[HISS] C substituting for O near the a-SiO₂/a-InGaZnO₄ interface, 1.2 Å deep in a-SiO₂, measured from interface 1 (remark: one site in one model; a metastable level in HSE06; a nearby site is lower; a lower state of another sort isn't counted; includes a wider rearrangement of the stack; the same calculation in HSE06 missed its lab check): transition level above valence band of amorphous InGaZnO4 (+3/+2) = 1.49 eV